Calculated properties

zircon-type ScAsO4 [I41/amd], (110) surface, 4.8 Å film by SCAN → E_vac − E_CBM 4.33 eV
(0001)-oriented BiNa₂Cs surface [No. 164], 11.4 Å film by GGA-PBEsol → E_vac − E_CBM 1.52 eV
silver tricyanomethanide [No. 46], sheet, 1 layer by HSE06+D3(BJ) → E_vac − E_CBM 1.79 eV
CuBiSeTe, sheet by GGA-PBEsol → E_vac − E_CBM 4.64 eV
InGa2AlO6 [R-3], (11-20) surface, 5.2 Å film by LDA → E_vac − E_CBM 5.38 eV
(110)-oriented germanium ditelluride surface [No. 122], 8.3 Å film by GGA-PBEsol → E_vac − E_CBM 4.16 eV
(110)-oriented Hg₂STe surface [No. 122], 4.4 Å film by r²SCAN → E_vac − E_CBM 3.92 eV
In2Sb4Se4Te5 [Cm], sheet, 2 layers by HSE06+D3(BJ) → E_vac − E_CBM 4.79 eV
(0001)-oriented corundum-type indium oxide surface, 7.3 Å film by r²SCAN → E_vac − E_CBM 4.64 eV; vs measured: In2O3 (Ia-3): electron affinity 4.3 eV
Ba2Si [Pnma], (001) surface, 14.9 Å film by r²SCAN → E_vac − E_CBM 1.78 eV
(010)-oriented Al₅P₂As₂Sb surface [No. 8], 6.0 Å film by r²SCAN → E_vac − E_CBM 4.99 eV
BiInS [No. 12], sheet, 1 layer by MS-PBEl → E_vac − E_CBM 3.29 eV
(100)-oriented Li₂CsSb surface [No. 59], 14.3 Å film by LDA → E_vac − E_CBM 2.23 eV
(010)-oriented Al₂CuSe₃I surface [No. 8], 9.7 Å film by rev-vdW-DF2 → E_vac − E_CBM 4.23 eV
Bi₂Rb₃Cs₃, (11-20) film, about 10 Å thick, with Na for the outermost Cs by r²SCAN → E_vac − E_CBM 2.15 eV
SrPb2F6 [Immm], (001) surface, 6.2 Å film by HSE06 → E_vac − E_CBM 1.70 eV
(010)-oriented CaH₂PbO₂Br₂ surface [No. 8], 5.8 Å film by HSEsol → E_vac − E_CBM 2.93 eV
(100)-oriented Al₂SrTe₄ surface [No. 125], 12.3 Å film by BLYP → E_vac − E_CBM 3.53 eV
barium hexafluorotitanate, (11-20) film, about 7 Å thick, with Br for the outermost F by LDA → E_vac − E_CBM 5.42 eV
(100)-oriented Cd₂KF₅ surface [No. 71], 7.0 Å film by r²SCAN → E_vac − E_CBM 3.31 eV
(010)-oriented Co₂CuSrF₈ surface [No. 65], 10.8 Å film by r²SCAN → E_vac − E_CBM 5.64 eV
Zr₂Hf₃Se₁₀, neutral Hf-on-Zr antisite in a sheet, 30-atom cell by GGA-PBEsol → E_vac − E_CBM 5.11 eV
(112̄0)-oriented silver indium selenide surface [No. 160], 4.3 Å film by GGA-PBEsol → E_vac − E_CBM 4.03 eV
(101̄0)-oriented cesium hexachlorostannate surface [No. 164], 6.2 Å film by r²SCAN → E_vac − E_CBM 3.10 eV